Simulation summary

formula & symmetry & system & functional & remark & result \\
\hline
Au at the Σ19 (116)[1$\bar{1}$0] symmetric tilt grain boundary in bcc Mo & - & solute concentration at the boundary of 1 atom/0.61 nm² & RPBE & only its sign in r2SCAN was checked against measurements & change in ideal work of separation per segregant atom, Rice-Wang thermodynamic model, segregant at its most favourable site on either fracture surface (negative if embrittling) -1.30 eV \\
clean Pt(111) surface & - & Cl atom (in Cl4W; bonded to W; one of 3 alike) of the adsorbed product of the step WCl5 → WCl4* + Cl*, areal coverage of 0.94 per square nanometer & PBEsol ΔSCF on r2SCAN+rVV10 geometries & its lab check passed, but had no case like this; the program warned about the relaxation's electronic state; the product may have lower forms & Cl 2p3/2 core-level binding energy relative to E$_F$ (calibrated against one experimental peak) 198.12 eV \\
a single Cu adatom on Al(111) under 3% of biaxial tension & - & - & r2SCAN+rVV10 & - & shortest interatomic distance to Al at the equilibrium adsorption site (lowest in energy) 2.30 Å; vertical distance above the outermost atom of the clean surface, at the minimum-energy site 1.40 Å; q$_{Bader}$ at the most stable adsorption site -1.39 e; abs(μ$_{spin}$) on the adatom (Hirshfeld, lowest site) 0.00 μB; energy cost of moving from the fcc to the hcp hollow -0.018 eV \\
InAl3As4 & P-43m & interstitial Mg, an ordered alloy & HSE06 & a further charge may be stable; a lower state may be missing; the guest may have taken a host atom's site; this method missed its lab check & lowest stable net charge 0.00 e \\
Dy2O3 & Ia-3 & interstitial Ni & HSE06 & a lower state may be missing; less sure for a partly filled d or f shell; a charge may not be stable; the host's gap may be too narrow; this method missed its lab check & (3+/2+) charge transition level above the VBM 0.15 eV; (3+/2+) charge transition level below the CBM 5.31 eV \\
gaseous GeF4(NH3) & - & name: amminetetrafluorogermanium & binary-encounter-Bethe (BEB) theory on G0W0 levels//ωB97X-D3(BJ) & not checked against measurements & incident electron energy at maximum ionization cross section 106 eV \\
4H-SiC & P6$_3$mc & Mg$_\text{Si}$–Mg$_\text{Si}$ complex, both defects at cubic (k) sites of the Si sublattice, net magnetic moment 2 μB when the charge is -2 and 1 μB when it is -3 & DD-r2SCAN & the spin is unsure; the pair isn't bound at some charges & (2−/3−) charge transition level above the VBM 1.58 eV; (2−/3−) charge transition level below the CBM 1.92 eV \\
aqueous cleavage of the Si-Ge bond of Si(OH)-Ge at a corner of a ten-atom cage cut from silicon and capped with H, as on a (111) face, with Si elsewhere (a cluster model of SiGe) by OH⁻ & - & extra explicit H2O: 3, etchant: 1 mol/L, pathway: direct, no adduct & LC-ωPBE-D3(BJ)/SMD//B3LYP-D4 & this method missed its lab check; the change with temperature is unreliable; ωB97M-V's barriers for Ge and SiGe are far above those from measured etch rates & log10 of the per-bond transition state theory rate in s⁻¹ at 80 °C in 1 M etchant 3.0 \\
beta-Ga2O3 & C2/m & C on O's site next to a vacancy of O, on the O site with 4 Ga neighbours at a mean 2.01 Å and the O site with 3 Ga neighbours at a mean 1.87 Å, net spin 1 μB at charge +3 and 0 μB at charge +2 & HSE06 & one charge is never the lowest (negative U); the pair isn't bound at some charges; such barriers missed their lab check, and real ones can be far lower & classical electron capture barrier at charge +3 from the configuration coordinate diagram 0.65 eV; Marcus activation energy for electron capture by the defect in charge state +3 0.68 eV \\
β-Ga$_2$O$_3$ (space group C2/m) doped with 3.2×10²¹ cm⁻³ Se (5.56% substitution on the O sublattice) & - & neutral dopants in periodic images, 3 Ga neighbours, 1 tetrahedral, cell of undoped host at r2SCAN, no SOC & TASK on r2SCAN geometries & not checked against measurements & impurity scattering potential for electrons (rms matrix element times cell volume) at q = 0.87 Å⁻¹ and 1.74 eV from the conduction band edge 12 eV Å³ \\
Si(111), with one H on each top Si atom & - & etch step (*Si)3SiI + I(g) → (*Si)2SiI2 + *Si• (I• breaking the Si-Si back bond), 1.15 nm² cell & HSE06-D3(BJ)//r2SCAN+rVV10 & not checked against measurements; without the halogen atom's spin-orbit coupling & E$_{ads}$ before reaction (negative = bound) -0.53 eV \\
polar orthorhombic (Pca21) HfO2 with La on 12.5% of the cation sites and compensating vacancies on 3.12% of the O sites & - & (001) film at +2% biaxial strain, one quasi-random Hf28La4O62 cell, uniform polarization reversal with oxygen crossing the cation planes, through Pbcm & r2SCAN+rVV10 & not checked against measurements; the polar phase is strongly distorted; includes an atom's hop to another site & energy barrier to polarisation reversal, ΔE$_b$ 177.4 meV per formula unit; E$_{reversed}$ − E$_{initial}$ (dopants fixed in place) 49.4 meV per formula unit; c-axis spontaneous polarization, half the polarization change on switching 77.3 μC cm⁻² \\
Ni(dmap)2 adsorbed on Ni/Si-terminated NiSi(111) & - & dmap: 1-dimethylamino-2-propoxide & optB88-vdW//rev-vdW-DF2 & the same calculation in rev-vdW-DF2 missed its lab check; some starts fell apart, so it may be short-lived & energy of adsorption (negative = exothermic) -4.87 eV; formation energy with Ni(s), CH$_4$(g), H$_2$O(g), NH$_3$(g) and H$_2$(g) as reference species 4.69 eV \\
diamond (C) & - & O$_\text{C}$–V$_\text{C}$ complex, total magnetization (μB): 1 for q = +1, 2 for q = 0 & HISS & may be a broken-symmetry spin state; such values missed their lab check & vertical PL energy, conduction band electron captured by the defect at q = +1 3.74 eV; vertical photoionization energy for electron emission from charge state 0 3.98 eV; vertical emission energy for radiative capture of a hole by the defect in charge state 0 2.04 eV; vertical absorption energy for exciting a valence band electron to the defect at charge +1 2.28 eV \\
amorphous indium-zinc oxide (1:2 In:Zn) & - & O atom (bonded to 2 In and 2 Zn; 2.88 Å from the defect) at an O vacancy with one H 4.2 Å away (charge -1; as H on metal; the missing O was bonded to 2 In and 2 Zn; the metals nearest to the vacant site are In at 1.6 Å, Zn at 2.0 Å, Zn at 2.5 Å, In at 3.1 Å and Zn at 3.3 Å) & LAK on r2SCAN geometries & such values missed their lab check; a learned potential made the glass; it may ionize in a larger cell; metals trap two of the electrons, and in HSE06 such forms are almost never as stable as charge +1 & ¹⁷O quadrupolar coupling constant C_Q 2.58 MHz \\
(0001) surface of β-Si$_3$N$_4$ terminated by OH (6.0 nm⁻²) and NH (6.0 nm⁻²) & - & etch step (*N)Si(OH)3 + H2O(g) + H2O(g) → *NH + H2O(g) + Si(OH)4(g) (H2O breaking the last Si-N back bond, with a second H2O as the proton's relay; once the site has reacted with 2 H2O), A$_{cell}$ = 1.50 nm² & rev-vdW-DF2//r2SCAN+rVV10 & r2SCAN+rVV10 missed its lab check on barriers; a higher saddle may lie on the way; the reference surface relaxed to a lower form; the surface is metastable, as it has a lower form & activation barrier relative to the adsorbed reactants 1.79 eV; E(TS) − E(separated reactants) 0.65 eV; E(TS) − E(adsorbed products) 2.10 eV \\
amorphous InGaZnO_x (In/Ga/Zn molar ratio 3/2/1) & - & In atom (bonded to 6 O; 3.63 Å from the defect) at an O vacancy (charge 0; the missing O was bonded to 2 In and 1 Ga; nearest metals In at 1.5 Å, In at 1.8 Å, Ga at 2.2 Å, In at 3.6 Å and Ga at 3.7 Å) & HSE06 on r2SCAN geometries & such values missed their lab check, which had only other elements; a learned potential made the glass; the structure isn't a minimum in HSE06 & ¹¹⁵In NQCC (C_Q) -206 MHz \\
initially bare rutile SnO2(110), after replacing 2.3 O per nm² by S & - & 1.29 nm² slab cell & r2SCAN+rVV10 & from a provisional projection; sensitive to the slab's thickness & ICOHP(S-Sn), mean for added S bonded to 2 Sn -5.48 eV; average covalent bond order ICOBI between S and Sn for newly added S bonded to 2 Sn 0.81 \\
rutile GeO$_2$ & - & point defect Tc$_\text{Ge}$, charge +1, S = 1, approximately C2h symmetry & DD-PBE0 on HSE06 geometries & the ground state is unsure & summed spin population Σρ(Ge) 0.06 electrons; summed spin population Σρ(O) 0.37 electrons; summed spin population Σρ(Tc) 1.57 electrons \\
clean Cu(111) surface & - & Cl atom (bonded to 3 Cu of the surface) of reacted WO2Cl2 (split into ClO2W (on Cu) and Cl (on Cu)), areal coverage of 1.14 per square nanometer & RPBE ΔSCF on r2SCAN+rVV10 geometries & its lab check passed, but had no case like this; other products may be lower & Cl 2p3/2 core-level binding energy relative to E$_F$ (calibrated against one experimental peak) 198.36 eV \\
RhSi & Pnma & Na migration by the vacancy mechanism, on Si's site, paired with a vacancy of Si, axes b < a < c, rich limits set by the pure elements or spontaneous vacancies, ignoring other compounds & r2SCAN & this method missed its lab check; diffusion in real samples may be far faster & E$_a$ for diffusion, equilibrium c$_v$, Rh-rich 2.02 eV; E$_a$ for diffusion, equilibrium c$_v$, Si-rich 3.71 eV \\
zincblende GaAs & F$\bar{4}$3m & Ga$_\text{As}$–Ga$_\text{As}$ complex, charge +1, spin 1/2, about Cs symmetry, nucleus: Ga with 4 Ga at 2.56 to 2.91 Å, part of the defect and with the most spin & HSE06 & the ground state is unsure; the isotropic part lacks core polarization & smallest-magnitude principal value of the ⁶⁹Ga hyperfine tensor -21.4 MHz; ⁶⁹Ga A-tensor eigenvalue of intermediate magnitude -256 MHz; largest-magnitude principal value of the ⁶⁹Ga hyperfine tensor -274 MHz \\
near-interface V_Si-2H complex at SiO$_2$ on Si$_{0.75}$Ge$_{0.25}$(001) coherently strained to Si & - & at a depth of 3.5 Å in the Si$_{0.75}$Ge$_{0.25}$ from interface 1 & r2SCAN & one site in one model; a nearby site is lower; a lower state of another sort isn't counted; includes a wider rearrangement of the stack; not checked against measurements & energy released on binding 2 free H atoms at constant charge 0 6.13 eV; energy released on binding 2 free H atoms at constant charge -1 6.01 eV; binding energy of 2 H atoms with respect to free atoms, positive for bound, Fermi level at the Si$_{0.75}$Ge$_{0.25}$ valence-band edge 6.13 eV; binding energy vs. 2 free H atoms (bound if > 0), Fermi energy at the centre of the Si$_{0.75}$Ge$_{0.25}$ gap 6.08 eV \\
chlorinated α-Al2O3(0001), with 5.1 terminal Cl and 5.1 bridging OH per nm² & - & C atom (in C4H13N2Si; bonded to 3 H and N; C-N 1.45 Å; one of 2 alike) of the adsorbed product of the step O-H* + SiH(NMe2)3 → O-SiH(NMe2)2* + HNMe2, coverage 0.73 per nm² & HSE06 ΔSCF on r2SCAN+rVV10 geometries & not checked against measurements; the product may have lower forms & ΔBE(C 1s) vs. C bonded to 3 H and N in SiH(NMe2)3(g) 0.97 eV \\
V_O–NH complex near the a-Al$_2$O$_3$/β-Ga$_2$O$_3$($\bar{2}$01) interface & - & at a depth of 1.1 Å in amorphous Al$_2$O$_3$ from interface 1 & r2SCAN & one site in one model; shallow levels aren't counted; the passivant doesn't stay bonded at the defect; a charge that is stable in HSE06 wasn't tried in r2SCAN; its depth differs with its charge & stable charge state q for E$_F$ at valence-band maximum of β-Ga$_2$O$_3$ 2 e; stable charge with the Fermi level at the CBM of β-Ga$_2$O$_3$ 0.00 e \\
monolayer of MoS2, then modified (added H: 1.4 per nm²) & - & recoil ejection of H from the surface, kick along the outward normal to the H atom, which has 1 H-S bond to the surface and is outermost, 1.40 nm² cell at 0 K & r2SCAN molecular dynamics & not checked against measurements & est. post-escape outward K.E. of H (recoil energy 1.239 eV) 0.05 eV; est. post-escape outward K.E. of H (recoil energy 1.9 eV) 0.73 eV \\
interstitial H near Si$_3$N$_4$-covered polar faces of GaN & - & in GaN, 2.5 Å from interface 2 on its N face (000$\bar{1}$) facing Si$_3$N$_4$, relaxed with 1 N bond(s) at charge +1 and 2 Ga bond(s) at charge -1 & HSE06 & one site in one model; one charge is only metastable; the H stays a proton, with its electrons on the stack's own atoms; this method missed its lab check; includes rebonding & trap energy E$_T$ − E$_v$ in GaN band-edge reference, vertical transition 0 → +1 2.01 eV; E$_{rel}$ (q: 0 → +1, after the vertical transition) 1.35 eV; configuration-coordinate difference ΔQ between the +1 and 0 charge states 9.4 amu^½ Å \\
clean Ru(0001) surface & - & C atom (bonded to H and 2 C, and to Ru of the surface; one of 4 alike) of intact adsorbed HfCp2Cl2, areal coverage of 0.99 per square nanometer & r2SCAN ΔSCF on r2SCAN+rVV10 geometries & not checked against measurements; partly dissociated, with a bond stretched by over 18% & core-level C 1s binding-energy shift (relative to C bonded to H, 2 C and Hf in gaseous HfCp2Cl2, after adding the adsorbate-free surface's work function) -1.31 eV; initial-state part of the C 1s shift (relative to C bonded to H, 2 C and Hf in gaseous HfCp2Cl2, after adding the adsorbate-free surface's work function) 1.21 eV; final-state (screening) part of the C 1s shift (relative to C bonded to H, 2 C and Hf in gaseous HfCp2Cl2, after adding the adsorbate-free surface's work function) -2.52 eV \\
the aqueous equilibrium [Zr(C4H3O6)(OH)(H2O)3] ⇌ [Zr(C4H3O6)(OH)2(H2O)2]⁻ + H⁺ & - & ligand, in any protonation state: L-tartrate & ωB97M-V/C-PCM//B3LYP-D4 with no outer waters and a literature proton hydration energy & the same calculation in ωB97M-V/SMD missed its lab check & negative base-10 logarithm of the acid dissociation constant at 25 °C 5.9 \\
α-cristobalite SiO2(101) with 4.9 single silanols per nm² & - & band of the O-H stretch of weakly hydrogen-bonded OH bonded to Si (the lower in wavenumber of 2 such; 2 modes per cell) at the reacting site before the step O-H* + SiPh(OMe)3 → O-SiPh(OMe)2* + MeOH, 1.6 nm² cell & rev-vdW-DF2 & not checked against measurements & IR intensity per cell with the field normal to the surface 34 km/mol \\
rocksalt MgO & - & F$_\text{O}$–Li$_\text{Mg}$ complex, charge 0, atom: O with 1 Li at 2.00 Å and 5 Mg at 2.04 to 2.08 Å, 2.0 Å from the defect & HSE06 ΔSCF on r2SCAN geometries & such values missed their lab check & O 1s XPS chemical shift relative to the defect-free host -0.33 eV \\
H-passivated In$_{0.5}$Ga$_{0.5}$P(001) with a 2×2 reconstruction & - & reaction Ga(C2H5)3(g) + H* → Ga(C2H5)2* + C2H6(g) (exchange with a surface group; the molecule's C atom bonds to the surface group's H atom, and the rest of the molecule stays on the surface) at a surface P atom, one hydrogen atom per dimer, 1.28 nm² surface cell & HSE06-D3(BJ)//r2SCAN+rVV10 & not checked against measurements; one random arrangement of the alloy & activation barrier relative to the adsorbed state 0.99 eV; apparent activation energy (TS relative to the separated reactants) -0.51 eV; reverse activation barrier measured from the adsorbed final state 1.27 eV; maximum uphill energy along the full pathway through desorption, from any state to any later one 0.99 eV \\